formula  symmetry  case  method  result
MgSc2N  P63/mmc  +3% biaxial strain in the (0001) plane  MS1  near-Fermi-level density of states (DOS, window half-width ≈ 0.2 eV) 0.902 states/eV per atom
WGaCl6  F-43m, #216  -  DFT (LDA)  formation energy from the elements -0.99 eV per atom
La2MnO4  Fmmm  -  SOGGA  near-Fermi-level density of states (DOS, window half-width ≈ 0.4 eV) 0.333 states/eV per atom; spin polarization near the Fermi level -35.21 %; largest local magnetic moment (spin contribution) 3.678 Bohr magnetons
CdGeCl4  C2/m, #12  -  evGW0@PBEsol  theoretical minimum direct energy gap 4.822 eV